Calculated properties

At the RPBE//r²SCAN+rVV10 level, the reaction InMe2* → InMe* + Me* (further dissociation; following InMe3 → InMe2* + Me*; the grafted In is bonded to two O of the surface) on clean monoclinic HfO2(-111) (1.31 nm² supercell) (remark: not checked against measurements) shows a reaction energy of 1.34 eV.
According to RPBE//r²SCAN+rVV10, the reaction GeH4(g) → GeH3* + H* (dissociative adsorption; GeH3 goes to the In atom and H to the N atom) at two bonded surface atoms (bare In and bare N) on clean InN(10-10) surface (1.61 nm² surface cell) (remark: r2SCAN+rVV10 missed its lab check on barriers; the saddle may be that of another motion) has an activation barrier (from an intermediate) of 1.16 eV, a transition-state energy (relative to the separated reactants) of 0.33 eV and a reverse barrier of 2.33 eV.
According to r²SCAN on r²SCAN+rVV10 geometries, a C atom (in C2H5; bonded to 2 H and C, and to Si of the surface) of reacted ZnEt2 (split into C2H5Zn (on N) and C2H5 (on Si)) on pristine β-Si3N4(10-10) (surface coverage 0.76 nm⁻²) (remark: other products may be lower) has a Bader charge of C (ground state) of -0.72 e, a Bader charge of C (with the core hole, counting its charge) of -1.41 e and an adsorbate's gain of Bader electrons with the core hole (which overstates the charge transfer) of 0.23.
According to LAK with a full core hole on r²SCAN geometries, an O atom (of a hydroxyl; neighbours Ga at 1.88 Å (which has 4 O), In at 2.14 Å (5 O); H at 1.007 Å; 1.01 Å from the defect) at interstitial H (charge +1; as a hydroxyl; nearest metals Ga at 2.4 Å, In at 2.7 Å, In at 2.7 Å, Ga at 3.0 Å and Zn at 3.3 Å) in amorphous In-Ga-Zn-O (In:Ga:Zn = 1:3:2) (remark: such values missed their lab check; a learned potential made the glass) has a shift of the onset of the O K-edge absorption (relative to the same atom without the defect) of 1.88 eV and a shift of the centroid of the O K-edge absorption (relative to the same atom without the defect) of 1.17 eV.
At the B3LYP-D4/C-PCM level, the third transition state in the aqueous cleavage of the Si-Si bond of Si(OH)F-Si on an edge of a ten-atom cage cut from silicon and capped with H, as on a (100) face (a cluster model of silicon) by acid hydrolysis with H3O⁺ (3 further explicit waters, etchant at 1 mol/L, associative path; at this point: Si-Si breaks) shows a Si-Si distance (bond to the leaving group) of 3.632 Å and a magnitude of the imaginary frequency of 54 cm-1.
At the rev-vdW-DF2 level, the band of the C-H stretch of CH3 bonded to N (the higher in wavenumber of 2 such; 2 modes per cell) at the reacting site after the step SiMe3(NMe2) → SiMe3* + NMe2* on bare (110)-oriented W (cell area 1.1 nm²) (remark: not checked against measurements; the product may have lower forms) shows an infrared intensity (per cell, field normal to the surface) of 43 km/mol.
According to HSE06 on r²SCAN+rVV10 geometries, antipolar o-ZrO2 (Pbca) with 18.8% Tb cation substitution compensated by 4.69% vacancies on the O sublattice (0 GPa, Zr26Tb6O61 quasirandom supercell, single configuration) (remark: not checked against measurements; the antipolar phase is strongly distorted; a more distorted form of the stress-free antipolar phase is lower; 4f levels left out) has a calculated band gap (counting any defect levels) of 4.97 eV.
According to rev-vdW-DF2, the band of the symmetric Si-C stretch of CH3 bonded to Si (one mode per cell) at the reacting site after the step SiMe3(NMe2) → SiMe3* + NMe2* on bare (111)-oriented Al (cell area 1.1 nm²) (remark: not checked against measurements; the product may have lower forms) has an infrared intensity (per cell, field normal to the surface) of 7.9 km/mol.
According to r2SCAN, the Ti–vacancy complex (Ti_{Ga}–V_{O}) in beta-gallium oxide (CN(Ga site) = 6 O at 2.00 Å on average, CN(O site) = 3 Ga at 1.87 Å on average, total moment 0 μ_B in the +1 charge state and 1 μ_B in the 0 charge state) (remark: the pair isn't bound at some charges; the host also self-traps holes; such barriers missed their lab check, and real ones can be far lower) has a classical capture barrier from the configuration-coordinate curves (hole capture at charge 0) of 0.92 eV.
At the RPBE//rev-vdW-DF2 level, breakdown of CH3OH already adsorbed on rhodium (100) into CH3* and OH* shows an activation barrier from the adsorbed reactant of 1.61 eV and an energy of the transition state relative to the gas-phase reactant of 1.53 eV.
According to r²SCAN+rVV10, antipolar orthorhombic (Pbca) Hf0.5Zr0.5O2 with Ga on 9.38% of the cation sites and V on 9.38% of the cation sites (stress-free, one quasi-random Hf13Zr13Ga3V3O64 cell) has a volume per cation site of 32.40 Å³.
At the ωB97X-D3(BJ) level, GeH4 + CH3SH → GeH3SCH3 + H2 (gas-phase protonolysis) shows a Ge-H distance (reacting bond in the first reactant) of 1.53 Å, a Ge-H Mayer bond order (reacting bond in the first reactant) of 0.96, a Hirshfeld charge on the Ge in the first reactant of 0.24 e, a H-S distance (reacting bond in the second reactant) of 1.34 Å and a H-S Mayer bond order (reacting bond in the second reactant) of 0.98.
At the LC-ωPBE-D3(BJ)/SMD//B3LYP-D4 with no outer waters level, the aqueous equilibrium [TaF(OH)5]⁻ + HF ⇌ [TaOF2(OH)2(H2O)]⁻ + H2O (remark: not checked against measurements, and ωB97M-V/SMD's mean absolute error on binding constants is 9.3 log units) shows a log10 of the equilibrium constant at 25 °C of 10.5.
According to r²SCAN+rVV10, layered hexagonal GaN co-doped with 16.7 cat% Mg and 16.7 cat% Sn, held flat (0 GPa, Ga32Mg8Sn8N48 quasirandom supercell, single configuration) (remark: not checked against measurements) has an energy relative to the wurtzite phase of 344.2 meV per formula unit.
According to rev-vdW-DF2, an ordered monolayer of the carboxylic acid C13H26O2 (R-COOH → RCOO* + H*, R = dodecyl, H* on a surface anion) on bare tetragonal SrTiO3(001), SrO-ended (Γ = 4.95 molecules nm⁻², 3/cell) (remark: this kind of calculation missed its lab check; such tilts were far too large; includes a rearrangement of the surface) has a mean tilt of the tails from the surface normal of 31.7 degrees.
According to r²SCAN ΔSCF on r²SCAN+rVV10 geometries, a surface Zn atom (bonded to 3 O, and to Cl of the adsorbate; 0.2 Å below the adsorbate-free surface's top heavy atom; one of 2 alike) beside reacted BCl3 (split into BCl2 (on O and Zn) and Cl (on Zn)) on pristine wurtzite ZnO(10-10) (surface coverage 0.75 nm⁻²) (remark: its lab check passed, but had no case like this; other products may be lower) has a core-level Zn 2p3/2 binding-energy shift (relative to the substrate's own line) of 0.68 eV, an initial-state part of the Zn 2p3/2 shift (relative to the substrate's own line) of 0.64 eV and a final-state (screening) part of the Zn 2p3/2 shift (relative to the substrate's own line) of 0.04 eV.
According to G0W0@ωB97X-D3(BJ)//ωB97X-D3(BJ), gaseous TaF5(CO) (name: carbonylpentafluorotantalum) (remark: not checked against measurements) has a binding energy of occupied level 7 (counted from the highest, with levels of like energy grouped) of 17.8 eV, a binding energy of occupied level 8 (counted from the highest, with levels of like energy grouped) of 18.2 eV, a binding energy of occupied level 9 (counted from the highest, with levels of like energy grouped) of 18.6 eV, a binding energy of occupied level 10 (counted from the highest, with levels of like energy grouped) of 21.4 eV, a binding energy of occupied level 11 (counted from the highest, with levels of like energy grouped) of 36.1 eV and a binding energy of occupied level 12 (counted from the highest, with levels of like energy grouped) of 37.1 eV.
According to r2SCAN, Al-site C at an a+c mixed threading dislocation (TMD) in aluminum nitride (AlN) in P6_3mc (b = 1/3⟨11-23⟩, line direction [0001], slip plane (1-100), lowest-energy core found, one defect every 10.0 Å along the line) has a distance from C to its nearest atom (at the core, charge +1) of 1.32 Å, a Löwdin charge of C (at the core, charge +1) of 0.44 e, a distance of its best site from the core's centre (charge +1) of 4.8 Å and an excess Voronoi volume of its best site in the clean core (charge +1) of 6.3 %.
At the HSE06-D3(BJ)//r²SCAN+rVV10 level, the reaction O-H* + O-Sn(OMe)3* → (O)2Sn(OMe)2* + MeOH (later ligand exchange; following O-H* + Sn(OMe)4 → O-Sn(OMe)3* + MeOH; the grafted Sn is bonded to one O and one OH of the surface) on amorphous SiO2 with a surface OH density of 4.1 nm⁻² (1.45 nm² supercell) (remark: not checked against measurements; one patch of a glass that a learned potential made) shows a reaction energy (to the separated products) of 0.71 eV, a reaction energy (to the separated products, at the best site found) of 0.59 eV, a reaction energy (to the adsorbed products, before desorption) of -0.03 eV and a desorption energy of the gaseous product of 0.75 eV.
According to RPBE//rev-vdW-DF2, adsorbed Si3H8 splitting into adsorbed SiH3SiH2 and adsorbed SiH3 on the Si-terminated (111) facet of NiSi2, precovered with 1.7 PF3 nm⁻² (surface cell area 1.15 nm²) (remark: any barrier to entering the layer is left out; only an estimate, as no saddle converged) has an energy of the transition state relative to the gas-phase reactant of 1.35 eV.
According to DD-r²SCAN, interstitial H in h-BN in P63/mmc (net spin 1 μB at charge 0 and 0 μB at charge -1) (remark: one charge is never the lowest (negative U); the carrier moves to other atoms on the way, and a lower barrier may exist; such barriers missed their lab check, and real ones can be far lower) has a Marcus capture barrier (hole capture at charge -1) of 0.86 eV.
At the ωB97X-D3(BJ) level, the abstraction reaction Nb(CH3O)5 + O → Nb(CH3O)4(HCHO) + OH in the gas phase shows an activation entropy at 298 K and 1 bar (from separated reactants, triplet path) of -144.1 J/(mol K) and a zero-point contribution to the activation enthalpy (from separated reactants, triplet path) of -7.5 kJ/mol.
At the rev-vdW-DF2//r²SCAN+rVV10 level, the reaction Ga(NMe2)2* + F* + HNMe2(g) → Ga(NMe2)3* + HF(g) at the added Ga atom (originally bonded to 6 F) on GaF3(01-12) surface with one added formula unit of GaF3 (2.01 nm² surface cell) (remark: not checked against measurements; a state may be metastable) shows a reaction energy of the ligand's uptake of 0.84 eV.
At the HISS level, H interstitial in amorphous In-Si-Zn-O (In:Si:Zn = 3:1:2) (145-atom model no. 5, E_F = E_CBM, chemical potential from ½H2) (remark: a learned potential made the glass; not checked against measurements; includes a lasting rearrangement of the glass) shows a formation energy at the most stable site (charge -1, as a hydroxyl beside two trapped electrons) of -0.77 eV.
According to TASK, W_Ga + H near the interface of amorphous HfO2 on amorphous InGaZnO4 (d_int = 1.4 Å (in a-InGaZnO4, from interface #1)) (remark: one site in one model; one charge is only metastable; the glass itself may hold the carrier; includes a wider rearrangement of the stack; not checked against measurements) has a transition level above valence band of amorphous InGaZnO4 (+2/+1) of 3.33 eV and a transition level above valence band of amorphous InGaZnO4 (+2/0) of 3.20 eV.
According to transition-state theory on r²SCAN+rVV10 with PBEsol's prefactor, Hf/Hf(0001), single adatom at an A-type step (remark: this method missed its lab check on barriers; the slab's magnetism may be an artefact; the prefactor is assumed, and may be tenfold off) has a rate per path of descending the step by exchange (25 °C) of 0.52 s⁻¹, a rate per path of descending the step by exchange (100 °C) of 150 s⁻¹, a rate per path of descending the step by exchange (250 °C) of 100000 s⁻¹ and a rate per path of descending the step by exchange (400 °C) of 3.6e+06 s⁻¹.
According to r²SCAN+rVV10, non-polar orthorhombic (Pbcn) HfO2 with La on 6.25% of the cation sites, compensating vacancies on 1.56% of the O sites and uncompensated vacancies on 1.56% of the O sites (stress-free, one quasi-random Hf30La2O62 cell) (remark: not checked against measurements) has a shortest edge of the pseudocubic cell of 4.956 Å, a middle edge of the pseudocubic cell of 5.213 Å and a longest edge of the pseudocubic cell of 5.677 Å.
According to r²SCAN+rVV10, the ligand transfer O* + COF2 → O-COF* + F*, which hands F to a top Mg atom (originally bonded to 5 O) on pristine MgO(100) surface (1.41 nm² surface cell) has a length of the new F-Mg bond in the product of 2.08 Å and a length of the new C-O bond in the product of 1.30 Å.
According to r²SCAN+rVV10, an individual Cu atom on the (100) surface of Au has a distance to the nearest Au atom (at its lowest site) of 2.50 Å, a height above the clean surface's outermost atom (at its lowest site) of 1.22 Å, a Bader charge (at its lowest site) of 0.32 e and a magnitude of its Hirshfeld spin moment (at its lowest site) of 0.00 μB.
At the HSE06 on r²SCAN geometries level, an In atom (neighbours O at 2.11, 2.14, 2.16 and 2.19 Å; H at 2.33 Å; nearest metal Ga at 2.85 Å; 2.17 Å from the defect) with the most spin in its sphere at an O vacancy with one H 2.8 Å away (charge 0; as H on metal; the missing O was bonded to 1 In and 2 Ga; the metals nearest to the vacant site are Ga at 2.1 Å, In at 2.2 Å, Ga at 2.6 Å, In at 2.8 Å and Ga at 3.2 Å) in amorphous In-Ga oxide (In:Ga = 1:5) (remark: a learned potential made the glass; this form is never the stable one in HSE06) shows a net s spin on the atom (in its PAW sphere) of 0.165 electrons, a net p spin on the atom (in its PAW sphere) of 0.068 electrons and a net d spin on the atom (in its PAW sphere) of 0.012 electrons.
At the harmonic transition-state theory on RPBE//rev-vdW-DF2 level, the reaction Ru(cymene)(chd)* → Ru(cyclo[C(CH(CH3)2)CHCHC(CH2)CHCH])(chd)* + H* on Ru(0001) precovered with 5.0 O per nm² (1.59 nm² cell, chd: 1,3-cyclohexadiene, cymene: p-cymene) (remark: may be too fast, as any rise to the separated fragments isn't counted; the reactant is unbound in this method, so this means little) shows a log10 of the forward rate constant in s⁻¹ (200 °C) of -0.1, a log10 of the forward rate constant in s⁻¹ (300 °C) of 2.1 and a log10 of the forward rate constant in s⁻¹ (400 °C) of 3.7.
At the r2SCAN level, scandium-doped ZrO2 in the polar Pca2_1 phase, Sc on 12.5% of cation sites with compensating V_O on 3.12% of O sites ((001) film with ε_xx = ε_yy = 0% in the film plane, one quasirandom Zr28Sc4O62 supercell, monodomain, index 1 for the long axis, index 3 for the polarization direction relative to fluorite) (remark: not checked against measurements; functionals disagree widely) shows a piezoelectric constant d33,f of a clamped film (along its normal) of -1.30 pm/V.